Calculated properties

## tetragonal manganese monoxide (I4̄m2)
r2SCAN+rVV10 results
density: 4.67 g/cm3
formation energy ΔEcp relative to the most competing phases: -53 meV/atom
energy of cohesion: 5.09 eV/atom
lab value: MnO (NaCl type, Fm-3m): cohesive energy 218.6 kcal/mol; MnO (manganosite, Fm-3m): density 5.364 g/cm³ (printed as specific gravity)